Calculated properties

r2SCAN predicts that the (201) surface of GeSiB5 (Cm) (remark: may be polar) has a surface energy of 2.21 J/m².
r2SCAN gives RbSc(CO3)2 (0001) (R-3) (remark: may be polar) a surface energy of 0.98 J/m².
PBEsol predicts that the (110) surface of inverse spinel Mg2TiO4 (Imma) has a surface energy of 1.04 J/m².
r²SCAN+rVV10 gives the (100) surface of CsRbPdGe2 (Pmma) a surface energy of 0.36 J/m².
r2SCAN predicts that EuHg7Zn8Se8S8 (01-15) (R3m) has a surface energy of 0.38 J/m².
r2SCAN gives the (010) surface of Ca15Hf2Ti13Tc2O48 (P1) a surface energy of 1.29 J/m².
r2SCAN predicts that Hf3Ti3C2N3 (131) (P2_1/m) has a surface energy of 1.84 J/m².
r2SCAN predicts that the (10-1) surface of La2CuNbO6 (P21/c) has a surface energy of 0.77 J/m².
r2SCAN gives Cd16PdTe16 (11-20) (R3m) (remark: perhaps lowered by a distortion) a surface energy of 0.42 J/m².
r²SCAN+rVV10 predicts that La6CuW2O13Cl5 (1-10) (P-1) has a surface energy of 0.77 J/m².
r2SCAN predicts that the (010) surface of AgTiTaO5 (C2/m) has a surface energy of 0.70 J/m².
r²SCAN+rVV10 predicts that CaH2 (0001) (P-3m1) has a surface energy of 0.09 J/m².